Computed values

crystal & space group & method & computed band gap E_g [eV] \\
\hline
GdC3 & Immm, No. 71 & r2SCAN meta-GGA & 0.00 \\
K3AgO2 & P42/mcm, No. 132 & HSE06 hybrid DFT & 2.92 \\